Computed values

MACE-MPA-0 (machine-learned potential) gives NiZnC6N6 [Fm-3m] a bulk modulus of 60 GPa.

BLYP predicts that cubic Ag3TlTiS4 [P-43m] has a bulk modulus of 27 GPa.

PET-OMat-S (machine-learned potential) gives tetragonal LaPtSn2Si [I4mm] (in the unit cell of LaPtGe2Si) a bulk modulus of 176 GPa.

r²SCAN gives rhombohedral PbIn2SnO6 [R-3] a bulk modulus of 99 GPa.